formula  space group  case  functional  result
HfZrTi<sub>2</sub>Si<sub>8</sub>  No. 8  +1% (001) biaxial strain  PET-OMAD-S (machine-learned potential)  elastic strain energy 2.607 meV per atom; ⟨σ<sub>∥</sub>⟩ (tension positive) 2.789 GPa
Cu<sub>6</sub>SbAsSe<sub>8</sub>  No. 38  +1.5% (001) biaxial strain  PET-OMat-S (machine-learned potential)  elastic strain energy 1.846 meV per atom; ⟨σ<sub>∥</sub>⟩ (tension positive) 0.889 GPa
cubic perovskite PbSnO3  Pm-3m  -1% uniaxial strain along [001]  CHGNet 0.3.0 (machine-learned potential)  elastic strain energy 0.848 meV per atom; uniaxial stress σ (positive in tension) -1.931 GPa
ScInN2  R-3m  +0.75% uniaxial strain along [0001]  DFT-PBE  elastic strain energy 0.635 meV per atom; uniaxial stress σ (positive in tension) 2.297 GPa
IrCo<sub>3</sub>Si<sub>4</sub>  No. 146  -2% (0001) biaxial strain  DFT-PBE  elastic strain energy 11.75 meV per atom; ⟨σ<sub>∥</sub>⟩ (tension positive) -8.123 GPa
YScInN3  I4mm  +2% biaxial strain in the (100) plane  PET-OMAD-S (machine-learned potential)  elastic strain energy 10.66 meV per atom; ⟨σ<sub>∥</sub>⟩ (tension positive) 6.646 GPa
TiTaO<sub>4</sub>  No. 119  +1% uniaxial deformation along [100]  MACE-MPA-0 (machine-learned potential)  elastic strain energy 0.136 meV per atom; uniaxial stress σ (positive in tension) 0.454 GPa
FeCoNi  P3m1  +1% biaxial strain in the (0001) plane  MEAM (force field)  elastic strain energy 2.382 meV per atom; ⟨σ<sub>∥</sub>⟩ (tension positive) 3.301 GPa
hematite (iron(III) oxide)  -  (0001) biaxial strain, ε<sub>∥</sub> = +4.5%, ε<sub>⊥</sub> = 0  MACE-MPA-0 (machine-learned potential)  elastic strain energy 63.81 meV per atom; ⟨σ<sub>∥</sub>⟩ (tension positive) 20.19 GPa
PtNi<sub>7</sub>Ge<sub>2</sub>Si<sub>6</sub>  No. 6  +2.4% (010) biaxial strain  MACE-MPA-0 (machine-learned potential)  elastic strain energy 5.899 meV per atom; ⟨σ<sub>∥</sub>⟩ (tension positive) 3.043 GPa
Mg<sub>3</sub>ZnS<sub>2</sub>Se<sub>2</sub>  No. 139  +2.25% uniaxial deformation along [100]  DFT-PBE  elastic strain energy 2.819 meV per atom; uniaxial stress σ (positive in tension) 2.087 GPa
RbCuScN<sub>2</sub>  No. 115  +1% uniaxial deformation along [100]  SevenNet-l3i5 (machine-learned potential)  elastic strain energy 0.440 meV per atom; uniaxial stress σ (positive in tension) 0.737 GPa
24R-silicon carbide  -  -1.2% (0001) biaxial strain  DFT-PBE  elastic strain energy 5.676 meV per atom; ⟨σ<sub>∥</sub>⟩ (tension positive) -7.302 GPa
CdHgZn2S4  Cm  -2.4% biaxial strain in the (010) plane  PET-OMat-S+D3(BJ) (machine-learned potential)  elastic strain energy 7.921 meV per atom; ⟨σ<sub>∥</sub>⟩ (tension positive) -2.234 GPa
barium zinc fluoride  No. 36  -0.5% uniaxial deformation along [100]  DFT-PBEsol  elastic strain energy 0.090 meV per atom; uniaxial stress σ (positive in tension) -0.392 GPa
cubic antiperovskite Ba<sub>3</sub>NAs  -  -0.5% uniaxial deformation along [111]  DFT-PBEsol  elastic strain energy 0.159 meV per atom; uniaxial stress σ (positive in tension) -0.301 GPa
Hf<sub>3</sub>ZrSe<sub>5</sub>Te<sub>3</sub>  No. 6  -4.5% (001) biaxial strain  r2SCAN+rVV10  elastic strain energy 41.88 meV per atom; ⟨σ<sub>∥</sub>⟩ (tension positive) -5.888 GPa
BaCaTi<sub>2</sub>O<sub>6</sub>  No. 44  -3% uniaxial deformation along [100]  DFT-PBE  elastic strain energy 8.310 meV per atom; uniaxial stress σ (positive in tension) -7.023 GPa
Pb3Ti2SnO9  Cm  -1% uniaxial strain along [001]  BLYP  elastic strain energy 0.365 meV per atom; uniaxial stress σ (positive in tension) -0.755 GPa
HfZr<sub>2</sub>TiSi<sub>4</sub>  No. 6  +0.8% (100) biaxial strain  MACE-MPA-0 (machine-learned potential)  elastic strain energy 2.298 meV per atom; ⟨σ<sub>∥</sub>⟩ (tension positive) 2.678 GPa
Ge<sub>5</sub>Si<sub>3</sub>  No. 156  +0.5% (0001) biaxial strain  GFN1-xTB (tight binding)  elastic strain energy 0.559 meV per atom; ⟨σ<sub>∥</sub>⟩ (tension positive) 0.773 GPa
Sc<sub>2</sub>H<sub>3</sub>P<sub>3</sub>O<sub>9</sub>  No. 176  (0001) biaxial strain, ε<sub>∥</sub> = +1.5%, ε<sub>⊥</sub> = 0  DFT-PBE  elastic strain energy 0.677 meV per atom; ⟨σ<sub>∥</sub>⟩ (tension positive) 0.529 GPa
PtPdSi  F-43m  +3% uniaxial strain along [001], other dimensions held  PET-MAD-S 1.6 (machine-learned potential)  elastic strain energy 8.849 meV per atom; uniaxial stress σ (positive in tension) 5.757 GPa
Na<sub>2</sub>H<sub>2</sub>OTe  No. 6  -3% uniaxial deformation along [010]  MACE-MPA-0 (machine-learned potential)  elastic strain energy 2.010 meV per atom; uniaxial stress σ (positive in tension) -1.167 GPa